Calculated properties

crystal, space group, system, method, result
Ca23ThHfW7O48, P-1, -, r2SCANh, E_f -3.09 eV atom⁻¹
RhIrP, P4/nmm, (100) surface, r2SCAN, work function Φ 4.94 eV
Tl12Si5O16, I23, -, r2SCAN, atomic volume 20.5 Å^3/atom
Li2Fe2Mo3O12, Pbcn, -, r2SCAN+U, net magnetization 0.00 μ_B/atom
Li2AuGeTe4, I-42m, -, r2SCAN+rVV10, shear elastic modulus 2 GPa; tensile modulus 7 GPa
Ba3Sc2O5F2, I4/mmm, -, r2SCAN, E_f -3.66 eV atom⁻¹
Sc2Fe2RuAl, Cmcm, -, r2SCAN, E_f -0.37 eV atom⁻¹
Hg5Ga2Se8, P-4, -, "the study of doping limits (r2SCAN, against HSE06's band edges)", p-type Fermi level limit above E_v 0.79 eV; n-type Fermi-level pinning position below the conduction band edge -0.12 eV